{"compound": "slab model of the monoclinic HfO2 (-111) surface (P21/c, free-standing, 5 cation layers)", "system": "no adsorbates", "method": "one-shot HSE06 on r2SCAN+rVV10 orbitals and geometries", "remark": "not checked against measurements", "γ_surf (mean of both faces) [J/m²]": 1.13, "E − E(bulk monoclinic P21/c) [meV per cation]": 307.3}